Calculated properties

[HSE06] (110)-oriented tetragonal Ta₄NbW surface (space group P4/mmm), 4.6 Å thick layer (remark: doubtful: it includes the strain energy of another functional's geometry): E_surf = 2.72 J/m²
[r2SCAN+SOC] (100)-oriented orthorhombic ordered In₀.₂Ga₀.₈As₀.₂Sb₀.₈ surface (space group Imm2), 4.3 Å thick layer (remark: doubtful: it includes the strain energy of another functional's geometry): E_surf = 0.45 J/m²
[PET-OMat-S (machine-learned potential)] (110)-oriented tetragonal MnCo₅ surface (space group P4/mmm), 5.2 Å thick layer: E_surf = 2.55 J/m²
[PBEsol] InGaPAs (space group Pmm2), (010) surface, 14.2 Å film: E_surf = 0.66 J/m²
[HSEsol] (110)-oriented cubic WCrFeAl surface (space group F4̄3m), 6.2 Å thick layer (remark: doubtful: it includes the strain energy of another functional's geometry): E_surf = 1.78 J/m²
[PET-OMat-S (machine-learned potential)] (112̄0)-oriented trigonal PdAuNiSn₂ surface (space group P3m1), 6.6 Å thick layer: E_surf = 0.72 J/m²
[SevenNet-l3i5+D3(BJ) (machine-learned potential)] (100)-oriented monoclinic Bi₂O₂Se surface (space group C2/c), 8.3 Å thick layer: E_surf = 0.48 J/m²
[PBEsol+SOC] (100)-oriented tetragonal GdFe₂B₂ surface (space group I4/mmm), 5.4 Å thick layer: E_surf = 2.81 J/m²
[SOGGA] (100)-oriented tetragonal Sr₂NiH₅ surface (space group I4mm), 7.8 Å thick layer (remark: doubtful: it includes the strain energy of another functional's geometry): E_surf = 0.76 J/m²
[PBEsol] LaYPdCu (space group F-43m), (110) surface, 5.0 Å film: E_surf = 0.86 J/m²
[EAM (force field)] (001)-oriented cubic WAl surface (space group Fd3̄m), 10.9 Å thick layer: E_surf = 1.87 J/m²
[PET-MAD-S 1.6 (machine-learned potential)] (100)-oriented tetragonal BeCu₂Br₄ surface (space group I4̄2m), 11.2 Å thick layer: E_surf = 0.15 J/m²
[PBEsol] (001)-oriented orthorhombic Ra₂PdO₃ surface (space group Immm), 13.5 Å thick layer: E_surf = 0.40 J/m²
[PBEsol+D3] corundum-type In2O3 (space group R-3c), (11-20) surface, 11.0 Å film (remark: doubtful: it includes the strain energy of another functional's geometry): E_surf = 1.67 J/m²
[CHGNet 0.3.0 (machine-learned potential)] (010)-oriented monoclinic Fe₂P₂O₇ surface (space group P2₁/c), 14.7 Å thick layer: E_surf = 0.30 J/m²
[r2SCAN] (110)-oriented monoclinic Mn₂Sn₃O₈ surface (space group C2/m), 10.5 Å thick layer: E_surf = 1.15 J/m²